First-principles data

[ωB97M-V without VV10//ωB97X-D3(BJ)] gaseous InBr, name: indium monobromide (remark: not checked against measurements): mean static electronic polarizability = 10.0 Å³
[r2SCAN+rVV10] Na single atom + 2 V_S (adjacent, both top layer) in free-standing 1H-MoS2 monolayer, at the site where it settles coming from above: Bader charge of Na = 0.89 e, Hirshfeld moment of Na = 0.01 μB, net spin moment = 1 μB, shortest Na-Mo distance = 3.26 Å
[HSE06 on r2SCAN geometries] amorphous In-Zn-O with In:Zn = 1:1, In atom (bonded to 6 O; 3.46 Å from the defect) at interstitial H (charge +1; as a hydroxyl; nearest metals Zn at 2.3 Å, Zn at 2.5 Å, In at 2.7 Å, Zn at 2.7 Å and In at 2.9 Å) (remark: such values missed their lab check, which had only other elements; a learned potential made the glass; includes a lasting rearrangement of the glass): quadrupole coupling C_Q of ¹¹⁵In = 287 MHz
[r2SCAN ΔSCF on r2SCAN+rVV10 geometries] α-cristobalite SiO2(101) surface with 2.4 OSi(CH3)3 and 2.4 OH groups per nm², N atom (in C2H6N; bonded to 2 C, and to C of the surface) of reacted Sn(NMe2)4 (split into C4H12N2Sn (with no bond to the surface), C2H6N (on Si) and C3H9N (with CH3 from the slab, with no bond to the surface)), adsorbed at a surface density of 0.61 × 10¹⁴ per cm² (remark: not checked against measurements; one of several forms of this termination; other products may be lower): core-level N 1s binding-energy shift (relative to N bonded to 2 C and Sn in gaseous Sn(NMe2)4) = 1.08 eV, initial-state part of the N 1s shift (relative to N bonded to 2 C and Sn in gaseous Sn(NMe2)4) = 1.19 eV, final-state (screening) part of the N 1s shift (relative to N bonded to 2 C and Sn in gaseous Sn(NMe2)4) = -0.11 eV
[ωB97M-V//ωB97X-D3(BJ)] gas-phase dissociation GaMe(OEt) → Ga(OEt) + CH3 (remark: not checked against measurements): bond dissociation energy at 0 K = 0.85 eV
[r2SCAN with HSE06 band edges] rhombohedral perovskite LaAlO3, Sn at the La position (Sn_La), growth conditions chosen to minimise the dopant's formation energy, chemical potentials of 0 eV (Sn) and -5.54 eV (La) referenced to the elements (remark: not checked against measurements): formation energy with Fermi level at valence band top (charge +1) = -0.17 eV, formation energy with Fermi level at valence band top (charge 0) = 2.42 eV, formation energy with Fermi level at valence band top (charge -1) = 4.48 eV, formation energy with Fermi level in mid gap = 1.82 eV
[HSE06 (partly with r2SCAN force constants) + T-matrix and Boltzmann transport] zinc-blende InP in F-43m, Nb on In's site, neutral, 2 unpaired electrons, 1e20 defects/cm³ (remark: the same calculation in r2SCAN missed its lab check; leaves out scattering by the defect's spin or reorientation; from a small supercell, whose images affect the defect strongly): lattice thermal conductivity at 200 K = 63.9 W/(m K), lattice thermal conductivity at 400 K = 33.4 W/(m K), lattice thermal conductivity at 600 K = 21.8 W/(m K)
[r2SCAN+rVV10] Ga(NMe2)3 adsorbed on bare β-Ga2O3(010), coverage 0.73 per nm², intact (remark: the surface is metastable, as it has a lower form; at best metastable, as a reacted form is lower in r2SCAN+rVV10): shortest bond from adsorbate N to surface Ga = 1.98 Å, shortest bond from adsorbate Ga to surface O = 1.88 Å, largest change in Ga-N bond length on adsorption = 0.232 Å, largest change in C-N bond length on adsorption = 0.047 Å, largest change in C-H bond length on adsorption = 0.011 Å
[ωB97M-V//ωB97X-D3(BJ)] protolytic elimination of HF from ZrF4 + HCl to form ZrClF3 in the gas phase (remark: this method missed its lab check on transition metals' reaction enthalpies): reaction enthalpy at 298 K = 25.5 kJ/mol, Gibbs energy of reaction at 100 °C and 1 bar = 22.0 kJ/mol, Gibbs energy of reaction at 200 °C and 1 bar = 21.1 kJ/mol, Gibbs energy of reaction at 300 °C and 1 bar = 20.3 kJ/mol, Gibbs energy of reaction at 400 °C and 1 bar = 19.4 kJ/mol
[r2SCAN+rVV10] organosilicate glass (SiCOH) with 25% of its bridges as Si-CH2-Si (Si32C16O48H32 model), reaction Si-O + HBr → Si-Br + H-O of one molecule with one Si-O bond, at a typical Si–O–Si linkage of 136°, breaking bond 1.62 Å, target Si bonded to 4 O, leaving O to 2 Si (remark: the glass is a bond-switching model; the attacked bond doesn't fully break): zero-point correction to the transition-state energy (relative to the free gas and the empty glass) = 0.14 eV, zero-point correction to the reaction energy (from the free gas and the empty glass) = 0.14 eV
[HSE06-D3(BJ)//r2SCAN+rVV10 with a CCSD(T) cluster correction] Cl-passivated Si(001)-2×1, reaction AsH3(g) + Cl* → AsH2* + HCl(g) (exchange with a surface group; the two bonds swap partners) at a surface Si atom, calculated in a cell of 2.36 square nanometers (remark: not checked against measurements; includes a rearrangement after desorption): desorption energy of the gaseous product = -0.20 eV
[r2SCAN] TiSi2 in Fddd, C54 phase, b < a < c, uniaxial tension along [011], all other stress components relaxed: true tensile stress (at 1% tensile strain) = 3.39 GPa, true tensile stress (at 2.5% tensile strain) = 8.03 GPa, true tensile stress (at 5% tensile strain) = 14.4 GPa, true tensile stress (at 7.5% tensile strain) = 19.6 GPa, true tensile stress (at 10% tensile strain) = 23.8 GPa